According to r2SCAN, a neutral oxygen vacancy (V_O) (next to 2 Ru and 1 W) in WRuO5 [Pmma] (28-atom cell, from the pure elements) has an E_form of 3.35 eV.
At the r2SCAN+SOC level, a tin dopant on a phosphorus site (Sn_P) in AuBaP [P63/mmc] (12.5% Sn) shows a D(E) averaged from about 0.4 eV below to about 0.4 eV above EF of 0.191 states/eV per atom.
At the r2SCAN level, a neutral Pd-on-Ta antisite in Ta2Pd9Zn [P4/mmm] (24-atom cell, from the pure elements) shows an E_form of 1.69 eV.
According to r2SCAN, GeSi7C7Sn [Cm] has a lattice parameter a of 10.78 angstrom, a unit-cell edge length b of 3.192 angstrom and a c-axis length of 11.33 angstrom.